CaY3Pd12 in P4/mmm / r2SCAN / 4d-projected electron count per Y site in the occupied bands 2.0 / band center ε_4d − EF of occupied Y states -2.79 eV / 4d-projected electron count per Pd site in the occupied bands 9.4 / band center ε_4d − EF of occupied Pd states -2.45 eV